Simulation summary

crystal	space group	case	functional	change in volume [%]
VCoSr2O6	P4/mmm, tetragonal	at 16 GPa	DFT (PBEsol)	-7.418
Sb2S2Te	I4/mmm, tetragonal	at 4.5 GPa	DFT (r2SCAN)	-7.167
α-gallium nitride	-	at 7.5 GPa	DFT (PBE)	-3.944
GeHg2SnO5	P3m1	at 4.5 GPa	r2SCAN+D3(BJ)	-7.550
Si5C3Ge2	I-4m2	at 4.5 GPa	DFT (PBE)	-3.179
Sr3SiS	P3m1, trigonal	at 4 GPa	DFT (PBEsol)	-14.94
Nb3Ti4ZrN8	R3m, rhombohedral	at 10 GPa	DFT (r2SCAN)	-3.089
WHfS2Se2	P3m1, trigonal	at 0.5 GPa	PBE+D3(BJ)	-1.120
Al2ScLaO6	P4/mmm, tetragonal	at 20 GPa	DFT (PBE)	-8.160
CoRuSi2	P4/mmm, tetragonal	at 9 GPa	DFT (PBEsol)	-3.257
AgAuBr2	P3m1	at 2 GPa	PBE+D3(BJ)	-6.875
ordered Si0.5Ge0.5	P3m1, trigonal	at 2 GPa	DFT (PBE)	-2.493
HgPbS2	R-3m, rhombohedral	at 2 GPa	DFT-LDA	-2.472
AgAlO2	R3m	at 3 GPa	DFT (PBE)	-1.928
GeAs2S2Te2	Cm, monoclinic	at 2 GPa	DFT (PBEsol)	-6.369
GeBiSb3S7	P3m1	at 2 GPa	rVV10	-4.225
ReCl6	R-3	at 4 GPa	r2SCAN+rVV10	-12.04
SnCdO2	P4mm, tetragonal	at 3 GPa	r2SCAN+rVV10	-6.575
Mn3CdTe4	P-3m1, trigonal	at 3 GPa	DFT (PBE)	-5.451
VTiSi	R3m, rhombohedral	at 3 GPa	DFT (PBEsol)	-2.079
LaSbSc2O6	R32, rhombohedral	at 16 GPa	DFT (r2SCAN)	-8.231
Al2Ga3ScN6	P3m1, trigonal	at 4 GPa	DFT (PBE)	-2.217
1T-platinum diselenide	P-3m1, trigonal	at 0.5 GPa	PBE+D3(BJ)	-0.815
Bi3Sb2Te5	R-3m	at 3 GPa	DFT (PBEsol)	-5.449